Computed values

We ran HSE06 on MgLaSc2Pd4 (space group #166) and found that its theoretical band gap is 0.00 eV.

We ran PET-OMat-S (machine-learned potential) on Zn5SSe2Te2 (space group #8) (remark: without LO-TO splitting) and found that its highest zone-center phonon frequency is 278 cm-1.

We ran GAM on Sc2S2Se (100) (space group #71) (11.1 Å film) (remark: doubtful: it includes the strain energy of another functional's geometry) and found that its surface energy is 0.76 J/m2.

When FeCoPI (space group #25) is calculated with r²SCAN+rVV10, the lattice constant a is 3.696 Å, the lattice constant b is 3.734 Å, the lattice constant c is 5.382 Å, the density is 6.097 g/cm³, the mean distance to the nearest neighbour is 2.229 Å and the mean spacing of the layers is 5.381 Å.